| Formula | Case | Theory | Remark | Result |
|---|---|---|---|---|
| Si dangling bond back-bonded to two O atoms and one Si atom near the SiO₂/Si₀.₇₅Ge₀.₂₅(110) interface (Si₀.₇₅Ge₀.₂₅ strained to Si) | 1.4 Å into the amorphous SiO2 from interface 1, total charge 0, reaction: Si• + NH3 → Si-NH2 + H | r2SCAN+rVV10 + transition-state theory with a kT/h prefactor | one path at one site in one model; the released atom ends up bonded, not free; an end point may not be fully relaxed; more than one step, with one saddle converged; not checked against measurements | log10 of the zero-point-corrected forward rate per second (at 125 °C) 10.8; log10 of the zero-point-corrected forward rate per second (at 400 °C) 11.9 |
| Si dangling bond with back-bonds to two Si and one Ge near the interface between the HfO₂/SiO₂ bilayer and Si₀.₇₅Ge₀.₂₅(001) pseudomorphic to Si | 0.4 Å into the Si0.75Ge0.25 from interface 1, the upper (001) face of Si0.75Ge0.25 against SiO2, total charge 0, reaction: Si-H → bare Si + H on a nearby anion | HISS + transition-state theory with a kT/h prefactor | one path at one site in one model; the same calculation in HSE06 missed its lab check | log10 of the zero-point-corrected forward rate per second (at 125 °C) -22.5; log10 of the zero-point-corrected forward rate per second (at 400 °C) -7.8; log10 of the zero-point-corrected reverse rate per second (at 125 °C) 9.0; log10 of the zero-point-corrected reverse rate per second (at 400 °C) 10.8 |